Simulation summary

| Compound | Space group | System | Functional | Specific surface energy [J m⁻²] |
|---|---|---|---|---|
| Ga4PAs2Sb | Cm | (0 1 0) surface, 10.3 Å thick layer | PET-OMAD-S (machine-learned potential) | 0.62 |